Ni<sub>4</sub>GeSi<sub>3</sub> in Pm was studied in DFT-PBEsol, where its density of states within about 0.4 eV of the Fermi level equals 0.280 states/eV per atom. Within DFT-PBE, a neutral vacancy on the titanium sublattice in TiCuAl<sub>4</sub> in I-4m2 (24 atoms/cell) is found to have a density of states within about 0.4 eV of the Fermi level of 0.409 states/eV per atom. Within DFT-r2SCAN, an indium substitutional on germanium in Ti<sub>3</sub>VSi<sub>2</sub>Ge<sub>2</sub> in Pmmm (1 out of 8) is found to have a density of states within about 0.4 eV of the Fermi level of 0.606 states/eV per atom. Within DFT-PBEsol, a neutral vacancy on the iron sublattice (next to 8 Fe) in Fe<sub>7</sub>Ru in Im-3m (32 atoms/cell) is found to have a density of states within about 0.4 eV of the Fermi level of 1.043 states/eV per atom, a spin polarisation near the Fermi level of 22.75 %, a net spin moment of the cell of 64.45 μB and a largest spin moment on one atom of 2.398 μB. Sr2TiTaO6 in I4/m was studied in DFT-PBEsol, where its density of states within about 0.4 eV of the Fermi level equals 0.210 states/eV per atom. Within PBE+D3(BJ), WTaS<sub>4</sub> in P-6m2 is found to have a density of states within about 0.4 eV of the Fermi level of 0.330 states/eV per atom. An indium substitutional on tin in ZrSnSe<sub>4</sub> in P2/m (1 out of 4) was studied in DFT-r2SCAN (remark: doubtful), where its density of states within about 0.4 eV of the Fermi level equals 0.235 states/eV per atom. A neutral oxygen interstitial in TaWMoP<sub>3</sub> in P3m1 (24 atoms/cell) was studied in DFT-PBE, where its density of states within about 0.4 eV of the Fermi level equals 0.396 states/eV per atom. Within SCAN, a sulfur substitutional on chlorine in Fe<sub>2</sub>AsCl in P4mm (S doping level: 25%) is found to have a density of states within about 0.4 eV of the Fermi level of 0.520 states/eV per atom, a spin polarisation near the Fermi level of -1.09 %, a net spin moment of the cell of 18.47 μB and a largest spin moment on one atom of 2.631 μB. Zr2Ti3Nb in P-6m2 was studied in DFT-PBEsol, where its density of states within about 0.4 eV of the Fermi level equals 1.276 states/eV per atom. A neutral vacancy on the selenium sublattice (site 3 of 3) in Hf<sub>2</sub>Se<sub>3</sub>Te in P3m1 (24 atoms/cell) was studied in DFT (LDA), where its density of states within about 0.4 eV of the Fermi level equals 0.381 states/eV per atom. BaFeCoAs2 in I-4m2 was studied in r2SCAN+rVV10 (remark: doubtful: the average over energy may be far from the value at the Fermi level itself, and can even change the other way), where its density of states within about 0.4 eV of the Fermi level equals 0.582 states/eV per atom.